First-principles data

## orthorhombic tridymite (SiO$_{2}$) (C222$_{1}$), ε$_{biax}$ = +2% in the (100) plane, all other strains zero
HISS results
calculated energy band gap: 8.20 eV
lab value: unstrained SiO2 (amorphous, fused silica): band gap 9.0 eV (298 K)

## Ti2TaZn (P4/mmm)
hybrid DFT (HSE06) results
remark: doubtful: it includes the strain energy of another functional's geometry
ΔH$_{f}$: -0.02 eV per atom

## rhombohedral SrMgNiGa (R3m)
MACE-MPA-0 (machine-learned potential) results
remark: without LO-TO splitting
ω$_{max}$(Γ): 226 cm⁻¹

## La2AgC (R-3m)
r2SCAN+SOC results
ΔH$_{f}$: -0.19 eV per atom

## orthorhombic Cd$_{3}$Ag (Cmmm)
DFT (PBEsol) results
remark: doubtful: two programs disagree under PBEsol
volume per atom: 19.2 Å3/atom

## trigonal TiNb$_{2}$WN$_{4}$ (P3m1)
DFT (PBEsol) results
remark: without LO-TO splitting
ω$_{max}$(Γ): 627 cm⁻¹

## tetragonal Co$_{2}$PtAl$_{3}$ (P4/mmm)
DFT (PBEsol) results
softest optical mode frequency at q = 0 (negative if unstable): 79.33 cm⁻¹

## monoclinic ordered PbS$_{0.25}$Se$_{0.5}$Te$_{0.25}$ (P2/m), -1.6% (001) biaxial strain
GFN1-xTB (tight binding) results
volume per atom: 26.1 Å3/atom

## tetragonal BaMgZrSe$_{4}$ (P4/nbm)
DSH results
calculated energy band gap: 4.08 eV

## 1T-SiTe$_{2}$, ε_[11$\bar{2}$0] = -1%, uniaxial
rVV10 results
volume per atom: 28.6 Å3/atom

## 2H-TaS$_{2}$ (P6$_{3}$/mmc)
MS1 results
D(E) averaged from about 0.2 eV below to about 0.2 eV above E$_{F}$: 0.758 states/eV per atom

## Zr4CdGa (I422), +1% uniaxial strain along [110]
hybrid DFT (HSE06) results
softest optical mode frequency at q = 0 (negative if unstable): 98.68 cm⁻¹